Computed values

| crystal | symmetry | system | functional | remark | E_surf [J/m²] |
|---|---|---|---|---|---|
| TiRhCoZn (110) surface | F-43m | thickness t = 6.2 Å | OFR2 | doubtful: it includes the strain energy of another functional's geometry | 2.27 |
| Ti4Ta2C5 (110) surface | C2/m | thickness t = 8.8 Å | PET-OMAD-S (machine-learned potential) | - | 3.03 |
| Ag2TeS (110) surface | Cmc2_1 | thickness t = 4.1 Å | HSE06 | doubtful: it includes the strain energy of another functional's geometry | 0.13 |
| W5Ir4Ni | P4/mmm | (110) surface, 5.8 Å film | SevenNet-l3i5 (machine-learned potential) | - | 2.89 |
| AgAl3 (110) surface | P4/nmm | thickness t = 10.2 Å | LDA | doubtful: it includes the strain energy of another functional's geometry | 1.16 |
| NaLiNb2Se4 (10-10) surface | P-3m1 | thickness t = 15.1 Å | PBEsol | - | 1.21 |
| BaAg4Sb2 (100) surface | P4_2/mnm | thickness t = 8.5 Å | WC | - | 0.73 |
| Au5Zn2 | C2/c | (001) surface, 11.0 Å film | r2SCAN | - | 0.90 |